First-principles data

wurtzite ZnO (P6₃mc), S–Ag complex (S_O–Ag_Zn) by HSE06 hybrid DFT (remark: Ag_Zn–S_O(+5) can rearrange into a lower defect; Ag_Zn–S_O(+5) has rearranged away from the named sites; the host may rearrange around Ag_Zn–S_O(+5); Ag_Zn–S_O(+5) may not be converged; shallow levels aren't counted) -> max. stable charge state 5 e
MgCdTe2 (P-4m2), interstitial H, in the growth that favours it most by r²SCAN+rVV10 with HSE06 band edges -> E_form (EF at midgap) 2.12 eV